Computed values

## amorphous indium zinc oxide with an atomic In:Zn ratio of 1:2, In atom (bonded to 6 O; 3.36 Å from the defect) at interstitial H (charge +1; as a hydroxyl; nearest metals Zn at 2.5 Å, In at 2.6 Å, Zn at 2.6 Å, Zn at 2.6 Å and In at 3.0 Å)
DFT (r2SCAN) results
remark: such values missed their lab check, which had only other elements; a learned potential made the glass; includes a lasting rearrangement of the glass; the sign means little, as η is near 1
¹¹⁵In NQCC (C_Q): -113 MHz
quadrupole asymmetry parameter η: 0.99

## amorphous In-Ga-Zn oxide (In:Ga:Zn = 5:1:6), In atom (bonded to 5 O; 2.61 Å from the defect) at an O vacancy with one H 2.5 Å away (charge -1; as H on metal; the missing O was bonded to 2 In and 2 Zn; the metals nearest to the vacant site are In at 1.6 Å, In at 1.9 Å, In at 2.5 Å, Zn at 2.5 Å and Zn at 2.8 Å)
DFT (r2SCAN) results
remark: such values missed their lab check, which had only other elements; a learned potential made the glass; it may ionize in a larger cell; metals trap two of the electrons, and in HSE06 such forms are almost never as stable as charge +1; includes a lasting rearrangement of the glass
¹¹⁵In NQCC (C_Q): -162 MHz
quadrupole asymmetry parameter η: 0.63

## a-InGaZnO (In:Ga:Zn = 10:1:1), In atom (bonded to 6 O; to 5 O without the defect; 3.37 Å from the defect) at an O vacancy holding one H (charge +1; as H on metal; the missing O was bonded to 4 In; nearest metals In at 2.0 Å, In at 2.5 Å, In at 2.6 Å, In at 3.4 Å and In at 4.2 Å)
DFT (r2SCAN) results
remark: such values missed their lab check, which had only other elements; a learned potential made the glass
¹¹⁵In NQCC (C_Q): -235 MHz
quadrupole asymmetry parameter η: 0.72

## a-InGaZnO (In:Ga:Zn = 2:1:3), In atom (bonded to 4 O; to 5 O without the defect; 2.75 Å from the defect) at an O vacancy (charge 0; the missing O was bonded to 2 In, 1 Ga and 1 Zn; nearest metals In at 1.7 Å, Zn at 1.9 Å, Ga at 2.1 Å, In at 2.7 Å and Zn at 3.7 Å)
HSE06 on r2SCAN geometries results
remark: such values missed their lab check, which had only other elements; a learned potential made the glass
¹¹⁵In NQCC (C_Q): -183 MHz

## amorphous InGaZnO4 (cooled at 3 K/ps), In atom (with a share of the trapped electrons; neighbours O at 2.09, 2.15, 2.29 and 2.33 Å; nearest metal In at 2.67 Å; 3.69 Å from the defect) at interstitial H (charge -1; as a hydroxyl; nearest metals Ga at 2.4 Å, Zn at 2.4 Å, In at 2.5 Å, In at 2.8 Å and Ga at 3.3 Å)
LAK on r2SCAN geometries results
remark: such values missed their lab check, which had only other elements; a learned potential made the glass; it may ionize in a larger cell; metals trap two of the electrons, and in HSE06 such forms are almost never as stable as charge +1; includes a lasting rearrangement of the glass
¹¹⁵In NQCC (C_Q): 368 MHz
quadrupole asymmetry parameter η: 0.78

## amorphous In-Ga-Zn oxide (In:Ga:Zn = 2:1:1), In atom (bonded to 6 O; to 7 O without the defect; 2.37 Å from the defect) at an O vacancy with one H 3.4 Å away (charge -1; as H on metal; the missing O was bonded to 3 In and 1 Zn; the metals nearest to the vacant site are Ga at 1.6 Å, In at 1.7 Å, In at 2.4 Å, Zn at 3.0 Å and In at 3.6 Å)
DFT (r2SCAN) results
remark: such values missed their lab check, which had only other elements; a learned potential made the glass; metals trap two of the electrons, and in HSE06 such forms are almost never as stable as charge +1
¹¹⁵In NQCC (C_Q): 175 MHz
quadrupole asymmetry parameter η: 0.56

## a-InGaZnO (In:Ga:Zn = 5:1:3), In atom (bonded to 5 O; 3.27 Å from the defect) at interstitial H (charge -1; as a hydroxyl; nearest metals In at 2.3 Å, Zn at 2.5 Å, In at 2.5 Å, In at 2.7 Å and Zn at 3.0 Å)
DFT (r2SCAN) results
remark: such values missed their lab check, which had only other elements; a learned potential made the glass; metals trap two of the electrons, and in HSE06 such forms are almost never as stable as charge +1; includes a lasting rearrangement of the glass
¹¹⁵In NQCC (C_Q): -200 MHz
quadrupole asymmetry parameter η: 0.66

## amorphous indium gallium oxide with an atomic In:Ga ratio of 1:2, In atom (bonded to 5 O; 3.35 Å from the defect) at an O vacancy (charge 0; the missing O was bonded to 2 Ga; nearest metals Ga at 1.6 Å, Ga at 1.7 Å, Ga at 2.6 Å, In at 3.3 Å and In at 3.5 Å)
DFT (r2SCAN) results
remark: such values missed their lab check, which had only other elements; a learned potential made the glass
¹¹⁵In NQCC (C_Q): 253 MHz
quadrupole asymmetry parameter η: 0.64

## amorphous In-Ga oxide (In:Ga = 3:1), In atom (bonded to 5 O at 2.11 to 2.19 Å), defect-free, quenched sample 6
LAK on r2SCAN geometries results
remark: such values missed their lab check, which had only other elements; a learned potential made the glass
¹¹⁵In NQCC (C_Q): 255 MHz

## amorphous In-Ga-Zn oxide (In:Ga:Zn = 2:3:1), In atom (bonded to 6 O; 3.78 Å from the defect) at an O vacancy with one H 2.9 Å away (charge -1; as H on metal; the missing O was bonded to 1 In and 2 Ga; the metals nearest to the vacant site are Ga at 1.4 Å, Ga at 1.6 Å, In at 2.2 Å, Ga at 2.8 Å and Ga at 3.5 Å)
HSE06 on r2SCAN geometries results
remark: such values missed their lab check, which had only other elements; a learned potential made the glass; metals trap two of the electrons, and in HSE06 such forms are almost never as stable as charge +1
¹¹⁵In NQCC (C_Q): -231 MHz

## amorphous indium zinc oxide with an atomic In:Zn ratio of 1:3, In atom (bonded to 6 O; 3.87 Å from the defect) at interstitial H (charge -1; as a hydroxyl; nearest metals Zn at 2.5 Å, Zn at 2.6 Å, Zn at 2.7 Å, Zn at 2.7 Å and Zn at 2.8 Å)
DFT (r2SCAN) results
remark: such values missed their lab check, which had only other elements; a learned potential made the glass; it may ionize in a larger cell; metals trap two of the electrons, and in HSE06 such forms are almost never as stable as charge +1; includes a lasting rearrangement of the glass
¹¹⁵In NQCC (C_Q): 136 MHz
quadrupole asymmetry parameter η: 0.59

## amorphous indium gallium oxide with an atomic In:Ga ratio of 2:1, In atom (bonded to 5 O at 2.00 to 2.39 Å), melt-quench model no. 4, without defects
r2SCAN with semicore states results
remark: such values missed their lab check, which had only other elements; a learned potential made the glass
¹¹⁵In NQCC (C_Q): 338 MHz

## amorphous In-Ga-Zn oxide (In:Ga:Zn = 1:3:2), In atom (bonded to 6 O; 3.85 Å from the defect) at an O vacancy (charge 0; the missing O was bonded to 2 Ga and 2 Zn; nearest metals Zn at 1.5 Å, Ga at 1.5 Å, Zn at 2.3 Å, Ga at 2.3 Å and Ga at 3.5 Å)
DFT (r2SCAN) results
remark: such values missed their lab check, which had only other elements; a learned potential made the glass
¹¹⁵In NQCC (C_Q): 176 MHz
quadrupole asymmetry parameter η: 0.52

## amorphous indium zinc oxide with an atomic In:Zn ratio of 2:1, In atom (with a share of the trapped electrons; neighbours O at 2.06, 2.14, 2.21 and 2.24 Å; nearest metal Zn at 2.73 Å; 5.04 Å from the defect) at interstitial H (charge -1; as a hydroxyl; nearest metals Zn at 2.3 Å, Zn at 2.4 Å, Zn at 2.7 Å, In at 2.7 Å and In at 3.0 Å)
HSE06 on r2SCAN geometries results
remark: such values missed their lab check, which had only other elements; a learned potential made the glass; it may ionize in a larger cell; metals trap two of the electrons, and in HSE06 such forms are almost never as stable as charge +1
¹¹⁵In NQCC (C_Q): 133 MHz
quadrupole asymmetry parameter η: 0.70

## amorphous In-Ga-Zn oxide (In:Ga:Zn = 1:2:1), In atom (bonded to 6 O; 3.78 Å from the defect) at interstitial H (charge -1; as H on metal; nearest metals Zn at 1.7 Å, Ga at 1.9 Å, Zn at 2.4 Å, Ga at 2.5 Å and In at 3.4 Å)
DFT (r2SCAN) results
remark: such values missed their lab check, which had only other elements; a learned potential made the glass; usually not the lowest form at this charge; the sign means little, as η is near 1
¹¹⁵In NQCC (C_Q): 192 MHz
quadrupole asymmetry parameter η: 0.93

## a-InGaZnO (In:Ga:Zn = 3:1:1), In atom (bonded to 5 O and 1 H; to 5 O without the defect; 2.03 Å from the defect) at interstitial H (charge -1; as H on metal; nearest metals In at 1.8 Å, In at 2.0 Å, Ga at 3.2 Å, Zn at 3.3 Å and Ga at 3.5 Å)
DFT (r2SCAN) results
remark: such values missed their lab check, which had only other elements; a learned potential made the glass; usually not the lowest form at this charge
¹¹⁵In NQCC (C_Q): -110 MHz
quadrupole asymmetry parameter η: 0.61

## a-In2O3, In atom (neighbours O at 2.10, 2.11, 2.12 and 2.16 Å; H at 1.99 Å; nearest metal In at 3.09 Å; 1.99 Å from the defect) at an O vacancy holding two H (charge 0; as two H on metals; the missing O was bonded to 4 In; nearest metals In at 2.0 Å, In at 2.2 Å, In at 2.3 Å, In at 2.4 Å and In at 3.3 Å)
DFT (r2SCAN) results
remark: such values missed their lab check, which had only other elements; a learned potential made the glass
¹¹⁵In NQCC (C_Q): -151 MHz
quadrupole asymmetry parameter η: 0.10

## amorphous indium zinc oxide with an atomic In:Zn ratio of 1:1, In atom (bonded to 6 O; 3.46 Å from the defect) at interstitial H (charge -1; as H on metal; nearest metals In at 1.9 Å, Zn at 2.0 Å, In at 2.2 Å, In at 3.0 Å and In at 3.4 Å)
LAK on r2SCAN geometries results
remark: such values missed their lab check, which had only other elements; a learned potential made the glass; usually not the lowest form at this charge; includes a lasting rearrangement of the glass
¹¹⁵In NQCC (C_Q): -103 MHz

## amorphous In-Ga-Zn oxide (In:Ga:Zn = 4:1:1), In atom (with a share of the trapped electrons; neighbours O at 2.06, 2.15 and 2.15 Å; nearest metal In at 2.74 Å; 4.9 Å from the defect) at interstitial H (charge -1; as a hydroxyl; nearest metals Zn at 2.5 Å, In at 2.5 Å, In at 2.7 Å, In at 2.8 Å and In at 3.0 Å)
LAK on r2SCAN geometries results
remark: such values missed their lab check, which had only other elements; a learned potential made the glass; metals trap two of the electrons, and in HSE06 such forms are almost never as stable as charge +1; includes a lasting rearrangement of the glass
¹¹⁵In NQCC (C_Q): -348 MHz
quadrupole asymmetry parameter η: 0.62

## a-InGaZnO (In:Ga:Zn = 4:2:3), In atom (bonded to 5 O; 3.61 Å from the defect) at an O vacancy (charge 0; the missing O was bonded to 2 In and 1 Zn; nearest metals In at 1.8 Å, Zn at 2.0 Å, In at 2.1 Å, In at 3.5 Å and Ga at 3.5 Å)
LAK on r2SCAN geometries results
remark: such values missed their lab check, which had only other elements; a learned potential made the glass; the sign means little, as η is near 1
¹¹⁵In NQCC (C_Q): 175 MHz

## amorphous In-Ga-Zn oxide (In:Ga:Zn = 2:1:2), In atom (bonded to 5 O; 2.96 Å from the defect) at interstitial H (charge +1; as a hydroxyl; nearest metals In at 2.6 Å, In at 2.7 Å, Ga at 2.7 Å, In at 2.8 Å and In at 3.0 Å)
LAK on r2SCAN geometries results
remark: such values missed their lab check, which had only other elements; a learned potential made the glass
¹¹⁵In NQCC (C_Q): -170 MHz

## amorphous indium zinc oxide with an atomic In:Zn ratio of 5:1, In atom (neighbours O at 2.07, 2.13, 2.18 and 2.19 Å; H at 1.85 Å; nearest metal In at 3.15 Å; 1.85 Å from the defect) at an O vacancy holding two H (charge 0; as two H on metals; the missing O was bonded to 3 In; nearest metals In at 2.0 Å, In at 2.1 Å, In at 2.2 Å, In at 3.3 Å and Zn at 3.3 Å)
HSE06 on r2SCAN geometries results
remark: such values missed their lab check, which had only other elements; a learned potential made the glass
¹¹⁵In NQCC (C_Q): 146 MHz
quadrupole asymmetry parameter η: 0.77

## amorphous In-Ga oxide (In:Ga = 1:5), In atom (bonded to 6 O; 3.65 Å from the defect) at interstitial H (charge -1; as a hydroxyl; nearest metals Ga at 2.3 Å, Ga at 2.8 Å, Ga at 2.8 Å, Ga at 2.8 Å and Ga at 3.2 Å)
LAK on r2SCAN geometries results
remark: such values missed their lab check, which had only other elements; a learned potential made the glass; the structure isn't a minimum in HSE06; metals trap two of the electrons, and in HSE06 such forms are almost never as stable as charge +1
¹¹⁵In NQCC (C_Q): 154 MHz

## a-InGaZnO (In:Ga:Zn = 1:1:2), In atom (bonded to 5 O; 3.78 Å from the defect) at an O vacancy holding two H (charge 0; as two H on metals; the missing O was bonded to 1 Ga and 2 Zn; nearest metals Ga at 1.9 Å, Zn at 1.9 Å, Zn at 2.1 Å, Zn at 3.1 Å and Ga at 3.3 Å)
DFT (r2SCAN) results
remark: such values missed their lab check, which had only other elements; a learned potential made the glass
¹¹⁵In NQCC (C_Q): 189 MHz
quadrupole asymmetry parameter η: 0.69

## amorphous In-Ga-Zn oxide (In:Ga:Zn = 3:2:1), In atom (bonded to 6 O at 2.15 to 2.36 Å), defect-free, quenched sample 8
r2SCAN with semicore states results
remark: such values missed their lab check, which had only other elements; a learned potential made the glass
¹¹⁵In NQCC (C_Q): -261 MHz

## a-InGaZnO (In:Ga:Zn = 3:1:2), In atom (bonded to 5 O; 2.69 Å from the defect) at interstitial H (charge -1; as a hydroxyl; nearest metals Ga at 2.4 Å, Ga at 2.5 Å, In at 2.6 Å, In at 2.7 Å and Zn at 3.2 Å)
LAK on r2SCAN geometries results
remark: such values missed their lab check, which had only other elements; a learned potential made the glass; it may ionize in a larger cell; metals trap two of the electrons, and in HSE06 such forms are almost never as stable as charge +1; the sign means little, as η is near 1
¹¹⁵In NQCC (C_Q): 201 MHz

## a-InGaZnO (In:Ga:Zn = 1:4:1), In atom (neighbours O at 2.04, 2.15, 2.18 and 2.18 Å; H at 1.80 Å; nearest metal Zn at 2.85 Å; 1.8 Å from the defect) at interstitial H (charge -1; as H on metal; nearest metals In at 1.8 Å, Ga at 2.2 Å, Ga at 2.5 Å, Ga at 2.7 Å and In at 2.8 Å)
LAK on r2SCAN geometries results
remark: such values missed their lab check, which had only other elements; a learned potential made the glass; usually not the lowest form at this charge; includes a lasting rearrangement of the glass
¹¹⁵In NQCC (C_Q): -95 MHz
quadrupole asymmetry parameter η: 0.34